1. reconstruction of clean monoclinic HfO2(001) in which 2 Cl were then put in place of O at 2.8 per nm², recoil ejection of HfCl from the surface, kick along the outward normal to the group HfCl as a whole, which has 3 Hf-O and 1 Hf-Cl bonds to the surface and whose Hf lies 2.27 Å below the highest atom, 1.06 nm² cell at 0 K: r²SCAN molecular dynamics (remark: not checked against measurements; may be off, as the trajectory didn't conserve energy well; a weaker kick sends it skimming sideways, and might free it in the end; the threshold for a recoil of one of its atoms alone could be quite different) recoil energy threshold for removal of Hf as HfCl2O 11.6 eV
2. H-terminated Si(111) (one H per surface Si) after addition of 3.5 HCl per nm², recoil ejection of H from the surface, kick along the outward normal to the H atom, which has 1 H-Si bond to the surface and lies 0.20 Å below the highest atom, 1.15 nm² cell at 0 K: r²SCAN molecular dynamics (remark: this method missed its lab check on differences between elements' cohesive energies) minimum recoil kinetic energy needed to escape the surface 4.24 eV, recoil-threshold to frozen-atom-removal energy ratio 1.11